formula; symmetry; functional; difference between the direct and fundamental band gaps (HSE06+SOC) [eV]; SOC-induced band gap narrowing (HSE06) [eV]
Th3P4; I-43d; HSE06 with spin-orbit coupling; 0.18; 0.12